Within RPA@r2SCAN, TaVB4 in P6/mmm is found to have an energy of formation of -0.69 eV per atom. Within rVV10, monoclinic PtZrS4 in Cm is found to have an energy of formation of -0.83 eV per atom. tetragonal ZnPb4S3Se2 in I4mm was studied in optB88-vdW, where its energy of formation equals -0.64 eV per atom. Within DFT-r2SCAN, trigonal Fe7Pt2 in P-31m is found to have an energy of formation of -0.09 eV per atom. CsAgS in P63/mmc was studied in PET-OMAD-S (machine-learned potential), where its energy of formation equals -0.67 eV per atom. Within DFT-HSE06, triclinic Zn2Ge2P2SbAs in P1 is found to have an energy of formation of -0.19 eV per atom. monoclinic CaBaSiS4 in P2_1/m was studied in PET-MAD-S 1.6 (machine-learned potential), where its energy of formation equals -1.86 eV per atom. Ta2Al3In in Fmmm was studied in PET-MAD-S 1.6 (machine-learned potential), where its energy of formation equals 0.10 eV per atom. Within DFT (LDA), orthorhombic InZnMg2 in Cmmm is found to have an energy of formation of -0.03 eV per atom. monoclinic GaAlY2N4 in C2/m was studied in SCAN (remark: doubtful: it includes the strain energy of another functional's geometry), where its energy of formation equals -1.21 eV per atom. Within RPA@PBEsol, cubic Cu3Ta in Pm-3m (remark: doubtful: it includes the strain energy of another functional's geometry) is found to have an energy of formation of 0.35 eV per atom. trigonal MoNb7C4 in P3m1 was studied in r2SCAN+D3(BJ)-ATM, where its energy of formation equals -0.56 eV per atom. Within PET-OMAD-S (machine-learned potential), rhombohedral NbYN2 in R-3m is found to have an energy of formation of -1.60 eV per atom. Within r2SCAN+rVV10, B6P5N in P-62m is found to have an energy of formation of -0.12 eV per atom. Within DFT-PBEsol, monoclinic CdAg2GeSe2Te2 in C2 is found to have an energy of formation of -0.18 eV per atom. MgZnS2 in R-3m was studied in PET-OMAD-S (machine-learned potential), where its energy of formation equals -0.87 eV per atom. hexagonal InZr3 in P6_3/mmc was studied in DFT-HSE06, where its energy of formation equals -0.26 eV per atom. Within MACE-MPA-0 (machine-learned potential), K2Ag2ZrS4 in C222 is found to have an energy of formation of -1.00 eV per atom. orthorhombic CdHg4SSe4 in Imm2 was studied in DFT-PBEsol, where its energy of formation equals -0.27 eV per atom. orthorhombic GaZn2PtSr in Imm2 was studied in PET-MAD-S 1.6 (machine-learned potential), where its energy of formation equals -0.60 eV per atom. hexagonal AlYIn in P6_3/mmc was studied in DFT (LDA), where its energy of formation equals -0.54 eV per atom. Within PET-OMAD-S (machine-learned potential), orthorhombic HfCuLaS4 in Imma is found to have an energy of formation of -1.39 eV per atom. Within DFT-r2SCAN, monoclinic Al2Ga3InSb6 in Cm is found to have an energy of formation of -0.23 eV per atom. orthorhombic CuAuZr4 in Cmmm was studied in DFT-r2SCAN, where its energy of formation equals -0.29 eV per atom.